Simulation summary

formula; space group; case; theory; remark; result
tetragonal ZnPd4Sc5; P4/mmm; (110) surface, film 9.2 angstroms in thickness; r²SCAN; -; "average nearest-neighbor distance 2.750 Å; film thickness measured between the outermost atomic centers 7.145 Å; closest atom–atom distance 2.671 Å"
orthorhombic RhSr2BaO5; Immm; (100) surface, film 7.6 angstroms in thickness; PBEsol+DMFT; -; "maximum long-time d-shell magnetic moment in the paramagnetic phase 0.813 μB; largest instantaneous d-shell magnetic moment 1.414 μB"
rhombohedral Al3VZr2; R-3m; neutral zirconium-on-vanadium antisite, simulation box of 24 atoms; GGA-PBEsol; -; "mean radial displacement of the defect's first coordination shell (positive outward) 0.093 Å; largest displacement of a host atom 0.101 Å"
La2PdAl2; C2/m; (001) surface, 9.2 Å film; HSE; -; mean density of states in a window of roughly ±0.2 eV centred on EF 0.785 states/eV per atom
monoclinic Li4CaAsP; P2/m; -; LMBJ; doubtful; CBM effective mass 0.50 m₀
monoclinic Bi2Sr2O2Se3; C2/m; arsenic on the selenium site (10-fold site), substitution level 1/9; PBEsol+D3; doubtful: it includes the strain energy of another functional's geometry; ΔE_sub 1.95 eV
tetragonal In2ZnSe4; P-42m; neutral missing zinc atom, simulation box of 28 atoms; r2SCAN+D3(BJ)-ATM; -; "cell spin magnetic moment 2 μB; largest on-site spin moment 0.345 μB"
NbRu5; Cmmm; (100) surface, 7.6 Å film; optB88-vdW; doubtful: the average over energy may be far from the value at the Fermi level itself, and can even change the other way; mean density of states in a window of roughly ±0.2 eV centred on EF 1.419 states/eV per atom